Calculated properties

At the r2SCAN+rVV10 level, tetragonal (P42/nmc) HfO2 with Ti on 6.25% of the cation sites (clamped to the polar phase's (001) plane at -2% biaxial strain, in its own lowest orientation, one quasi-random Hf30Ti2O64 cell) (remark: the tetragonal cell is distorted, and is tetragonal only on average) shows a volume per cation site of 32.80 Å³ and a mean in-plane stress (positive if tensile) of -5.6 GPa.
At the RPBE//r2SCAN+rVV10 level, the reaction ZnCl2(PEt3)* + PEt3(g) → ZnCl2(PEt3)2* at a top Zn atom (originally bonded to 3 O) on bare wurtzite ZnO(10-10) (1.34 nm² cell) (remark: not checked against measurements; a state may be metastable) shows a reaction energy of the ligand's uptake of 0.18 eV.
According to HSE06, Ir on Pt's site in free-standing monolayer 1T-PtSe2 (remark: the spin is unsure; such sites, shapes and spins missed their lab check) has a net spin moment (charge +1) of 0.0 μB.
According to HSE06, Ga-for-Ge substitution in suspended single-layer GeS with puckered (phosphorene-like) structure (remark: not checked against measurements) has a formation energy when neutral (from solid Ga and diamond-structure Ge) of 0.10 eV.
At the r2SCAN level, an In atom (bonded to 6 O; 3.74 Å from the defect) at an O vacancy (charge 0; the missing O was bonded to 1 In, 2 Ga and 1 Zn; nearest metals In at 1.7 Å, Ga at 2.0 Å, Zn at 2.1 Å, Ga at 2.2 Å and In at 3.7 Å) in amorphous phase of In-Ga-Zn-O with 3:1:2 cation stoichiometry (remark: such values missed their lab check, which had only other elements; a learned potential made the glass; it may ionize in a larger cell; the sign means little, as η is near 1) shows a quadrupole coupling C_Q of ¹¹⁵In of 113 MHz and a field-gradient asymmetry η of 0.95.
According to r2SCAN, Se on Si's site next to interstitial Cl in diamond cubic Si (space group Fd-3m) (charge +1, Cs symmetry, local vibrational mode: the only one, mainly a stretch of Si-Cl) has a share of the mode's kinetic energy (on the defect's Cl) of 0.46, a share of the mode's kinetic energy (on a Si 2.05 Å from the defect's Cl) of 0.43 and an angle of the motion from a ⟨111⟩ direction (for the defect's Cl) of 7 degrees.
According to PBE0-D3(BJ)//ωB97X-D3(BJ), the gas-phase dissociative ionization e⁻ + CF3OH → CF3O⁺ (much stretched) + H + 2 e⁻ (parent molecule: trifluoromethanol) (remark: DFT may falsely share the charge between the ion's pieces) has a thermochemical threshold energy at 0 K of 17.61 eV.
At the r2SCAN + transition-state theory with r2SCAN vibrations level, the point defect Alᵢ in Al₂Ti (space group Cmmm, No. 65) (with the a axis shorter than b) (remark: this method missed its lab check on diffusion in compounds; the barrier is too low for transition-state theory) shows a log10 of the defect's own diffusion coefficient in cm²/s at 300 °C (along c) of -3.2.
According to HSE06 on r2SCAN geometries, an O atom (bonded to 3 In and 1 Ga; 2.62 Å from the defect) at an O vacancy (charge 0; the missing O was bonded to 2 In and 1 Zn; nearest metals Zn at 1.7 Å, In at 1.8 Å, In at 2.2 Å, Zn at 2.7 Å and Zn at 3.1 Å) in InGaZnO₄ (amorphous) (remark: such values missed their lab check; a learned potential made the glass) has a quadrupole coupling C_Q of ¹⁷O of -1.66 MHz.
According to a collision-limit estimate on PBE0-D3(BJ), the gas-phase reaction Mo(NtBu)2I2 → Mo(NtBu)2I + I (remark: not checked against measurements) has a log10 of an upper bound on the high-pressure rate constant in s⁻¹ (200 °C) of -14.3, a log10 of an upper bound on the high-pressure rate constant in s⁻¹ (300 °C) of -8.7 and a log10 of an upper bound on the high-pressure rate constant in s⁻¹ (400 °C) of -4.8.
According to RPBE//r2SCAN+rVV10, the reaction Al(CH3)2* + F* + CH4(g) → Al(CH3)3* + HF(g) at a top Al atom (originally bonded to 2 O and 2 F) on amorphous Al₂O₃ with 7.2 F/nm² (1.11 nm² cell) (remark: not checked against measurements; a state may be metastable; one patch of a glass that a learned potential made; the surface is metastable, as it has a lower form) has a reaction energy of the ligand's uptake of 3.35 eV.
At the LAK level, ZrMoP (space group P-62m, No. 189) (r2SCAN structure) shows a mean Fermi velocity of 3.45 ×10⁵ m/s.
At the r2SCAN level, an O atom (bonded to 3 Ga and 1 Zn; to 2 Ga and 1 Zn without the defect; 3.88 Å from the defect) at an O vacancy holding one H (charge -1; as H on metal; the missing O was bonded to 1 In and 2 Ga; nearest metals Ga at 1.6 Å, Ga at 2.2 Å, In at 2.5 Å, Ga at 2.7 Å and Ga at 3.5 Å) in amorphous phase of In-Ga-Zn-O with 2:3:1 cation stoichiometry (remark: such values missed their lab check; a learned potential made the glass; it may ionize in a larger cell; metals trap two of the electrons, and in HSE06 such forms are almost never as stable as charge +1; the sign means little, as η is near 1) shows a quadrupole coupling C_Q of ¹⁷O of 2.33 MHz and a field-gradient asymmetry η of 0.96.
According to RPBE//rev-vdW-DF2, CHNH* → HCN* + H* on the Mo/Si-terminated (110) surface of tetragonal MoSi₂ (remark: not checked against measurements) has a reaction energy (each species adsorbed separately) of 0.34 eV.
According to r2SCAN, V_{Rh}-mediated Ru_{Rh} diffusion in Rh (path: the lowest for long-range travel) (remark: a rival form or path lies close; the same calculation in PBEsol missed its lab check) has a migration volume (positive if pressure raises the barrier) of 3.8 Å³, a slope of the migration barrier with tensile biaxial strain in the (111) plane (minimum over orientations) of -109 meV/%, a slope of the migration barrier with tensile biaxial strain in the (111) plane (maximum over orientations) of -84 meV/%, a slope of the migration barrier with tensile strain under uniaxial stress along [100] (minimum over orientations) of -134 meV/% and a slope of the migration barrier with tensile strain under uniaxial stress along [100] (maximum over orientations) of 28 meV/%.
According to LDA, rock salt AlN with In on 33.3% of the cation sites (stress-free, one quasi-random Al32In16N48 cell) (remark: not checked against measurements) has a lattice constant a of 4.253 Å.
According to RPBE//r2SCAN+rVV10, the reaction Cl(g) → Cl(surface) on Cl-covered Ir(111) at a coverage of 15.7 Cl atoms/nm², starting from the clean surface (0.76 nm² cell) (remark: r2SCAN+rVV10 missed its lab check; a rebuilt layer, which a real surface needn't reach) has a mean reaction energy (from zero up to this coverage) of -1.96 eV.
According to PBE0-D3(BJ)//ωB97X-D3(BJ), the gas-phase dissociative ionization e⁻ + Mo(NtBu)(OH) → Mo(NtBu) + OH⁺ + 2 e⁻ (remark: not checked against measurements; a ground state's spin is unsure) has a thermochemical threshold energy at 0 K of 18.16 eV.
At the rev-vdW-DF2//PBE0-D3(BJ) level, the gas-phase reaction cyclo[C(CH2CH3)(SiI3)CHCHCHCH] → EtCp + SiI3 (remark: not checked against measurements) shows a reaction enthalpy at 298 K of 233.8 kJ/mol.
At the ωB97M-V/C-PCM//B3LYP-D4 with no outer waters level, the aqueous equilibrium [Cu(H2O)6]²⁺ + CO3²⁻ ⇌ [Cu(CO3)(H2O)4] + 2 H2O (ligand, in any protonation state: carbonate) (remark: the same calculation in ωB97M-V/SMD missed its lab check) shows a log10 of the binding constant at 25 °C of 33.1.
At the LAK level, ScPtGa (space group Pnma) (r2SCAN structure, axes b < a < c) shows a ballistic conductance per area (across the (111) plane) of 0.571 ×10¹⁵ S/m².
At the optB88-vdW//rev-vdW-DF2 level, the reaction Mo(EtCp)* → Mo(cyclo[C(CH2CH2)CHCHCHCH])* + H* on Mo(110) (remark: the same calculation in rev-vdW-DF2 missed its lab check) shows an activation barrier from the adsorbed reactant of 0.76 eV.
At the B2GP-PLYP-D3(BJ)//ωB97X-D3(BJ) level, the gas-phase dissociative electron attachment e⁻ + MoCl3(OtBu) → MoCl3⁻ + OtBu (remark: not checked against measurements) shows a thermochemical threshold energy at 0 K of 1.33 eV.
According to rev-vdW-DF2, W(CO)₂ on W(110) (remark: this method missed its lab check) has a formation energy (against W(s), CH4(g), H2O(g) and H2(g)) of 1.80 eV.
According to ωB97M-V/SMD//B3LYP-D4 with 12 explicit outer waters plus a DLPNO-CCSD(T) correction found without them, the aqueous equilibrium [Cu(C2H3N3)(OH)] + C2H2N3⁻ ⇌ [Cu(C2H2N3)2]⁻ + H2O (ligand, in any protonation state: 1,2,4-triazole) (remark: the same calculation in ωB97M-V/SMD missed its lab check; the method's mean absolute error on like measurements is 2.3 log units) has a log10 of the binding constant at 25 °C of 10.1.
At the r2SCAN on r2SCAN+rVV10 geometries level, a 180° ferroelectric domain wall lying in the (10-10) plane of wurtzite Al₀.₆₆₇Ca₀.₁₆₇Si₀.₁₆₇N (the zigzag inversion boundary IDB*, one random arrangement of 216 sites) (remark: not checked against measurements; a lower form on the path isn't counted) shows a wall energy of 150 mJ/m² and a mean barrier for the wall to move one step, held flat of 506 mJ/m².
At the r2SCAN level, the Al adatom on CuAl(11-1) (C2/m phase, Al-terminated) (top atoms shifted to the lowest form found in the cut's own cell, cell with β = 125°) (remark: this method missed its lab check on pure metals' adatoms; another, rearranged cut of this plane is lower; this form of the face wouldn't be stable in equilibrium) shows a migration barrier (along [1-10]) of 0.79 eV.
According to RPBE//rev-vdW-DF2, NO* dissociation to N* and O* on the Co(0001) surface has an activation barrier from the adsorbed reactant of 1.22 eV.
At the PBEsol level, polar orthorhombic Hf₀.₇₅Zr₀.₂₅O₂ (space group 29) with cation-site Sc at 6.25% and compensating O vacancies on 1.56% of the O sublattice (stress-free, one quasi-random Hf23Zr7Sc2O63 cell) (remark: not checked against measurements) shows a Hill bulk modulus of 214 GPa and a Hill shear modulus of 104 GPa.
At the ωB97M-V/SMD//B3LYP-D4 with 12 explicit outer waters level, the aqueous equilibrium [Hg(OH)(H2O)3]⁺ ⇌ [Hg(OH)2(H2O)] + H2O + H⁺ (remark: this method missed its lab check; the method's mean absolute error on like measurements is 1.6 log units) shows a pKa at 25 °C of 4.5 and a standard Gibbs energy of reaction at 25 °C of 25.5 kJ/mol.
At the rev-vdW-DF2 level, a single Ru adatom on chlorinated monoclinic HfO2(-111), with 2.3 terminal Cl and 6.9 bridging Cl per nm² (including any reaction with the surface) (remark: the same calculation in r2SCAN+rVV10 missed its lab check; may include a change of the surface itself; it reacts with the surface, and a lower structure may well be missing) shows a binding energy against the free atom (positive if bound) of 4.13 eV.
According to ωB97M-V/SMD//B3LYP-D4, the third intermediate in the aqueous oxidation of the Si-Si bond of SiF3-SiH3 (a cluster model of silicon) by HO2⁻ (3 further explicit waters, etchant at 1 mol/L, multistep oxidation; at this point: adduct) has a Si-Si Wiberg bond order (bond to the leaving group) of 0.81, an intrinsic atomic orbital charge on the central Si of 1.63 e and an intrinsic atomic orbital charge on the leaving Si of 0.24 e.